First-principles data

Calculations on the (10-10) surface of Ca2Ir3V in No. 194 (9.5 Å thick film) with r²SCAN+SOC (remark: doubtful: it includes the strain energy of another functional's geometry) yield a surface energy of 1.61 J/m2.

With EAM (force field), we obtain for the (11-20) surface of Al2CuNi2 in No. 160 (6.7 Å thick film) a surface energy of 1.48 J/m2.

With PET-OMAD-S (machine-learned potential), we obtain for the (010) surface of ordered Cd0.5Zn0.5Se0.5Te0.5 in No. 9 (17.2 Å thick film) a surface energy of 0.31 J/m2.

With vdW-DF-cx, we obtain for the (010) surface of distrontium silicate (Sr2SiO4) in No. 70 (12.7 Å thick film) (remark: doubtful: it includes the strain energy of another functional's geometry) a surface energy of 1.45 J/m2.